Computed values

DFT (r2SCAN) run on B7As3Sb4 (space group R3, No. 146), -3.6% (0001) biaxial strain, out-of-plane dimension fixed finished: electron effective mass = 0.33 m0
PET-OMat-S (machine-learned potential) run on Sc8Ru2LiZn (space group I4/mmm) finished: ΔH_f = -0.23 eV/atom
vdW-DF run on AsTe2 (space group C2/m, No. 12) finished: hole conductivity effective mass (directional harmonic mean) = 0.237 m0
DFT (PBEsol) run on CsBiCl6 (space group R-3m, No. 166) finished: cell volume per atom = 33.9 Å³ per atom
TM run on PtNO2F6 (space group Cmmm, No. 65), under 8 GPa pressure finished: near-Fermi-level density of states (DOS, window half-width ≈ 0.2 eV) = 0.545 states/eV per atom, spin polarisation in the vicinity of the Fermi level = -74.56 %, max. atomic spin moment m_s = 0.450 μ_B
DFT (PBEsol) run on Pd2S3 (space group R-3, No. 148) finished: cell volume per atom = 18.0 Å³ per atom
PBEsol+DMFT run on MnPt3Ni12 (space group P4/mmm, No. 123) finished: max. long-lived d moment (PM state) = 3.580 μ_B, largest instantaneous d-shell magnetic moment = 3.731 μ_B
vdW-DF2 run on SiCl3 (space group R-3, No. 148) finished: electron effective mass = 1.37 m0
r2SCAN0 run on Cu2InBSe4 (space group Fmm2) finished: theoretical band gap = 1.70 eV
DFT (PBEsol) run on LaMn2GeSi (space group I4mm, No. 107), magnetic moments reversed on every other (110) plane finished: net spin moment = 0.00 μB per atom
hybrid DFT (HSE06) run on AsNi2GaO6 (space group R3) finished: electron effective mass = 0.35 m0
DFT (r2SCAN) run on Na2NiPbO4 (space group P2/m, No. 10) finished: max. atomic spin moment m_s = 1.674 μ_B